Simulation summary

## W2N in I41/amd, neutral W vacancy
RPBE on r2SCAN geometries results
remark: not checked against measurements; may be off by 1 eV or more, as the host rearranges round the W vacancy; the host's order may not be its lowest; two searches gave different forms of the vacancy; the vacancy reconstructs
formation energy referenced to bulk W: -2.82 eV